First-principles data

Calculations on Pb6S5 (space group C2/m) (+2% biaxial strain in (001), no Poisson relaxation) with r²SCAN yield a ⟨d_NN⟩ of 2.981 Å, a minimum first-shell distance around S of 2.975 Å and a longest S–X distance (X = first-shell neighbor) of 3.026 Å.
Calculations on CuAsSe (space group P-3m1) with GGA-PBEsol yield an E_f of -0.05 eV atom⁻¹.
Calculations on Sc3Ni2Zn (space group P4/mmm) with HSE06 (remark: without LO-TO splitting) yield a maximum zone-center phonon frequency (no LO-TO splitting) of 289 cm-1.
With rVV10, we obtain for In3GaSe3S (space group Cm) a mean atomic volume of 28.6 Å3/atom.
With HSE06, we obtain for KNaCdSn (space group F-43m) (remark: doubtful: it includes the strain energy of another functional's geometry) an E_f of -0.14 eV atom⁻¹.
With GGA-PBEsol, we obtain for Ti3Cu2 (space group I4/mmm) (4 GPa) a mean atomic volume of 14.0 Å3/atom.
Calculations on NaLa2FeO6 (space group R-3) with MACE-MPA-0 (machine-learned potential) yield a bulk modulus B_0 of 89 GPa.
Calculations on Sr3Ca3Pt3Ag2Au (space group C2) (-1.2% (100) biaxial strain) with GGA-PBEsol yield a mean density of states in a window of roughly ±0.4 eV centred on E_F of 0.409 states/eV per atom, an energy relative to the unstrained structure of 2.472 meV atom⁻¹ and an avg. in-plane stress (+ = tension) of -1.319 GPa.